Computed values

YLaSi2O7 [C2, monoclinic] by SevenNet-0 (machine-learned potential) (remark: without LO-TO splitting) -> highest zone-center phonon 979 cm⁻¹
AlBNP [P-6m2, hexagonal], -0.75% equibiaxial strain in (0001) by PET-OMat-S+D3(BJ) (machine-learned potential) -> lowest optical phonon at the zone centre (negative if imaginary) 49.12 cm⁻¹
GaAlAsSb [R3m, rhombohedral], +2% equibiaxial strain in (10-10) by GW (G0W0 from PBE) -> calculated band gap 0.75 eV
hafnium diselenide (HfSe2) [Pca21, orthorhombic] by PBE+D3(BJ) -> density 8.332 g/cm³, mean distance to the nearest neighbour 2.631 Å, lattice constant a 6.643 Å, lattice constant b 6.308 Å, lattice constant c 6.400 Å, shortest distance from Hf to another atom 2.587 Å; vs experiment: HfSe2 (P-3m1): density = 7.46 g/cm³
ZrTaNb5N7 [Cm, monoclinic] by SCAN -> density of states within about 0.4 eV of the Fermi level 0.339 states/eV per atom
Ruddlesden–Popper Sr3Ti2O7 [I4/mmm, tetragonal], -2.4% uniaxial deformation along [110], cell otherwise fixed by PBE -> hole mass (harmonic mean over directions) 1.416 m_e, energy relative to the unstrained cell 6.815 meV/atom, uniaxial stress, positive in tension -6.705 GPa
CdZn3SeTe3 [P4/mmm] by PBEsol -> density 7.019 g/cm³, mean distance to the nearest neighbour 2.811 Å, lattice constant a 5.693 Å, lattice constant c 5.623 Å, mean distance from the Zn site to its 6 nearest neighbours 2.835 Å
Hg3S2Se [C2] by PBE+D3 -> transverse speed of sound in a polycrystal 1.262 km/s, elastic Debye temperature 143.0 K
NbW3S8 [Cm], -3% uniaxial strain along [010] by GFN1-xTB (tight binding) -> volume 16.3 Å³ per atom
Hf3Ta3C4 [P3m1, trigonal] by r2SCAN -> formation energy -0.66 eV per atom
Ge2AlTaO6 [P4/mmm, tetragonal] by PBEsol -> lowest optical phonon at the zone centre (negative if imaginary) -220.3 cm⁻¹
HfZrNi2Si4 [Pm, monoclinic] by r2SCAN -> density of states within about 0.2 eV of the Fermi level 0.248 states/eV per atom
NaLaZr2O6 [Imm2, orthorhombic], +3.6% equibiaxial strain in (001) by r2SCAN -> volume 14.1 Å³ per atom
orthorhombic tridymite (silica) [C2221, orthorhombic], -1% equibiaxial strain in (001) by PBE -> electron effective mass 0.54 electron masses; vs experiment: SiO2 (amorphous): electron mass = 0.5 m_e (film, tunnelling effective mass, thermally grown thin oxide, Fowler-Nordheim tunnelling)
gallium antimonide (GaSb) [I-4m2, tetragonal], P = 0.5 GPa by PBEsol -> volume 22.6 Å³ per atom
CdHgPF [P-6m2] by PBE+D3(BJ) -> volume 21.4 Å³ per atom
BaHfNi4Al6 [P6/mmm, hexagonal], -3% uniaxial deformation along [1-100], cell otherwise fixed by MACE-MPA-0 (machine-learned potential) -> energy relative to the unstrained cell 7.327 meV/atom, uniaxial stress, positive in tension -5.073 GPa
Li3V3NbO8 [C2/m, monoclinic], -1.5% equibiaxial strain in (001) by PBEsol -> longest distance from O to its first shell of neighbours 2.116 Å, strain normal to the (001) plane 0.767 %
NaGeI3 [R3m, rhombohedral] by LDA -> hole mass (harmonic mean over directions) 0.101 m_e
TaZr2C2N [P3m1, trigonal] by PBE -> density of states within about 0.2 eV of the Fermi level 0.299 states/eV per atom
MgCdZn2O4 [Amm2, orthorhombic], +1.5% uniaxial deformation along [010], cell otherwise fixed by PBE -> hole mass (harmonic mean over directions) 0.512 m_e, energy relative to the unstrained cell 1.320 meV/atom, uniaxial stress, positive in tension 2.119 GPa
Hf3N2 [R3m, rhombohedral] by PBE -> volume 14.0 Å³ per atom
lithium metaarsenite (LiAsO2) [P4mm, tetragonal] by HSE06@PBE -> calculated smallest direct gap 2.821 eV
Pb3Ti2SnO9 [P4/mmm, tetragonal] by PBEsol -> electron effective mass 0.69 electron masses